Computed values

DFT-HSE06 run on c-In2O3, substitutional Pd on the In site, charge 0, spin 1/2, on the In site with 6 O at a mean 2.18 Å, about Ci symmetry finished: total spin-up minus spin-down population of the In atoms = 0.01 electrons, total spin-up minus spin-down population of the O atoms = 0.35 electrons, total spin-up minus spin-down population of the Pd atoms = 0.64 electrons